DFT results

At the r²SCAN level, Li3Pd2 (R-3m) shows a 300 K resistivity of 8-nm-wide square nanowires calculated with the r²SCAN functional of 16.5 μΩ cm. According to r²SCAN, Li$_2$PdF (R$\bar{3}$m) has a 300 K resistivity of 8-nm-wide square nanowires calculated with the r²SCAN functional of 9.9 μΩ cm. At the r²SCAN level, ordered Zr$_{0.5}$Ti$_{1.5}$As (P4/mmm) shows a 300 K resistivity of 8-nm-wide square nanowires calculated with the r²SCAN functional of 34.1 μΩ cm. At the r²SCAN level, ScZrN$_2$ (I4$_1$/amd) shows a 300 K resistivity of 8-nm-wide square nanowires calculated with the r²SCAN functional of 21.4 μΩ cm. According to r²SCAN, LuNiCdIn$_4$ (P4/mmm) has a 300 K resistivity of 8-nm-wide square nanowires calculated with the r²SCAN functional of 26.0 μΩ cm. According to r²SCAN, CaGa$_2$ (Imma) has a 300 K resistivity of 8-nm-wide square nanowires calculated with the r²SCAN functional of 41.9 μΩ cm. According to r²SCAN, TiZnAl2 (P4/mmm) has a 300 K resistivity of 8-nm-wide square nanowires calculated with the r²SCAN functional of 22.6 μΩ cm and an electronic thermal conductivity at 300 K of 109 W/mK. According to r²SCAN, Ta3C2 (R-3m) has a 300 K resistivity of 8-nm-wide square nanowires calculated with the r²SCAN functional of 21.5 μΩ cm. At the r²SCAN level, cubic Laves phase TaBe$_2$ shows a 300 K resistivity of 8-nm-wide square nanowires calculated with the r²SCAN functional of 44.0 μΩ cm. At the r²SCAN level, Ti$_3$B$_2$C$_2$ (R$\bar{3}$m) shows a 300 K resistivity of 8-nm-wide square nanowires calculated with the r²SCAN functional of 39.4 μΩ cm. At the r²SCAN level, Zr$_2$ZnGa$_3$Al$_2$ (I4mm) shows a 300 K resistivity of 8-nm-wide square nanowires calculated with the r²SCAN functional of 29.4 μΩ cm. According to r²SCAN, LiPt3Sn2 (P6/mmm) has a 300 K resistivity of 8-nm-wide square nanowires calculated with the r²SCAN functional of 8.7 μΩ cm. At the r²SCAN level, rock-salt LaTe (Fm-3m) shows a 300 K resistivity of 8-nm-wide square nanowires calculated with the r²SCAN functional of 42.6 μΩ cm. At the r²SCAN level, NaNbMoB6 (R3m) shows a 300 K resistivity of 8-nm-wide square nanowires calculated with the r²SCAN functional of 51.3 μΩ cm. According to r²SCAN, NiAuSn$_2$ (P6$_3$/mmc) has a 300 K resistivity of 8-nm-wide square nanowires calculated with the r²SCAN functional of 24.1 μΩ cm. According to r²SCAN, Ti$_2$NbB$_4$ (Pmm2) has a 300 K resistivity of 8-nm-wide square nanowires calculated with the r²SCAN functional of 27.0 μΩ cm. At the r²SCAN level, Y2GaSn3 (Amm2) shows a 300 K resistivity of 8-nm-wide square nanowires calculated with the r²SCAN functional of 33.3 μΩ cm. According to r²SCAN, CaCu$_2$Ge$_2$ (I4/mmm) has a 300 K resistivity of 8-nm-wide square nanowires calculated with the r²SCAN functional of 16.7 μΩ cm. At the r²SCAN level, AcGa$_2$ (P6/mmm) shows a 300 K resistivity of 8-nm-wide square nanowires calculated with the r²SCAN functional of 65.6 μΩ cm. According to r²SCAN, CsCaPd$_2$H$_4$ (P4/mmm) has a 300 K resistivity of 8-nm-wide square nanowires calculated with the r²SCAN functional of 9.2 μΩ cm. According to r²SCAN, perovskite-type LaRh$_3$B has a 300 K resistivity of 8-nm-wide square nanowires calculated with the r²SCAN functional of 45.2 μΩ cm. According to r²SCAN, NaRhH3 (Pm-3m) has a 300 K resistivity of 8-nm-wide square nanowires calculated with the r²SCAN functional of 3.8 μΩ cm. At the r²SCAN level, KCo$_2$P$_2$ (I4/mmm) shows a 300 K resistivity of 8-nm-wide square nanowires calculated with the r²SCAN functional of 23.0 μΩ cm. At the r²SCAN level, YTe (P63/mmc) shows a 300 K resistivity of 8-nm-wide square nanowires calculated with the r²SCAN functional of 44.8 μΩ cm.